Calculations on the (22-3) surface of HgZn3Se3S [Cm] with r²SCAN+rVV10 yield a specific surface energy of 0.50 J m⁻².

Calculations on Fe12CN2(11-22) [P312] with r²SCAN yield a specific surface energy of 1.99 J m⁻².